{"compound": "cubic Cs₂LiOsC₆N₆", "space_group": "No. 225", "method": "MS1", "D(E) averaged from about 0.4 eV below to about 0.4 eV above EF [states/eV per atom]": 0.319, "degree of spin polarisation around EF [%]": -50.84, "maximum spin magnetic moment on a single atom [Bohr magnetons]": 0.625}
{"compound": "cubic SrMoS₃", "space_group": "No. 221", "method": "DFT-r2SCAN", "volume per atom [Å³ per atom]": 21}